Q: What does HSE06 + spin-orbit coupling give for the junction between GaSb and MgTe0.25Se0.75 on a (110) GaSb substrate?
A: The valence band offset ΔEv (positive if lower in MgTe0.25Se0.75) is 2.029 eV, the computed band gap Eg of GaSb is 0.593 eV and the computed band gap Eg of MgTe0.25Se0.75 is 2.865 eV.

Task: estimate the a dielectric-dependent hybrid + spin-orbit coupling result for the junction between β-AlGaO3 and β-Ga1.25Al0.75O3 on a (010) β-AlGaO3 substrate (remark: this method failed a lab check: barrier for holes).
Answer: valence band offset ΔEv (positive if lower in β-Ga1.25Al0.75O3) -0.022 eV